{"formula": "the reaction Al(CH3)2F* → Al(CH3)2* + F* on Al-terminated γ-TiAl(110)", "xc": "rev-vdW-DF2", "d_TS(Al-F), breaking bond [Å]": 3.66, "transition-state imaginary-mode wavenumber with immobile slab atoms, sign dropped [cm⁻¹]": 60, "transition-state net Bader charge of the adsorbate [e]": -1.38, "ΔZPE‡ (forward) [eV]": -0.01}
{"formula": "Al(N(CH3)2)2F* decomposition to Al(N(CH3)2)2* + F* on the Al termination of Al3Ta(110)", "xc": "rev-vdW-DF2", "d_TS(Al-F), breaking bond [Å]": 3.14, "transition-state imaginary-mode wavenumber with immobile slab atoms, sign dropped [cm⁻¹]": 120, "ΔZPE‡ (forward) [eV]": -0.03}
{"formula": "the reaction Al(C2H5)3F* → Al(C2H5)3* + F* on Al/Rh-terminated RhAl(110)", "xc": "rev-vdW-DF2", "d_TS(Al-F), breaking bond [Å]": 2.76, "transition-state imaginary-mode wavenumber with immobile slab atoms, sign dropped [cm⁻¹]": 52, "transition-state net Bader charge of the adsorbate [e]": -0.37, "ΔZPE‡ (forward) [eV]": 0.00}